{"formula": "Si3N4 (β phase) (10-10), bare prior to replacing 2 N with 3 O (6.0 per square nanometre)", "case": "recoil ejection of SiO from the surface, whole SiO group kicked away from the surface along its normal, ligands shared with neighbours included, 3 Si-O and 1 O-Si surface bonds, Si 2.42 Å below the topmost atom, 1.32 nm² slab cell at 0 K, single trajectory, 29.02 eV recoil", "xc": "r2SCAN molecular dynamics", "rise of the SiO (at 47.76 fs) [Å]": 3.51, "rise of the SiO (at 63.71 fs) [Å]": 4.03, "rise of the SiO (at 87.63 fs) [Å]": 4.50, "rise of the SiO (at 124.79 fs) [Å]": 5.00}